Simulation summary

Formula & Space group & Case & Method & Remark & E_sol(Hf) vs. bulk Hf [eV] \\
\hline
cubic Nb (columbium) & Im-3m & substitutional Hf dopant (HfNb) & RPBE on r2SCAN geometries & not checked against measurements & 0.26 \\